Computed values

compound	space group	functional	computed Eg^dir [eV]	computed E_gap with SO coupling [eV]	mass density [g/cm^3]	energy relative to competing phases [meV per atom]
Cs2LiY4CuTa8O28	P2	HSE06 hybrid DFT	3.23	3.19	6.83	63